{"compound": "gaseous tetrachlorooxotungsten (WOCl4)", "system": "W atom (bonded to O and 4 Cl), isolated molecule", "method": "PBEsol ΔSCF on r²SCAN+rVV10 geometries", "remark": "its lab check passed, but lacked some of these elements; functionals disagree widely; less sure for a transition metal in a compound", "ΔBE(W 4f7/2) vs. gas-phase WF6 (reference W bonded to 6 F) [eV]": -2.77}